Computed values

We ran harmonic transition-state theory on rev-vdW-DF2 on the reaction N2H4* + O* → NH2NH* + OH* on Ru(0001) precovered with 5.9 O per nm² (surface cell area 1.02 nm²) (remark: this method missed its lab check on clean surfaces' barriers; a lower minimum lies just before the saddle) and found that its log10(kf/s⁻¹) at 200 °C, per site at unit coverages is 10.6, its log10(kf/s⁻¹) at 300 °C, per site at unit coverages is 10.9 and its log10(kf/s⁻¹) at 400 °C, per site at unit coverages is 11.0.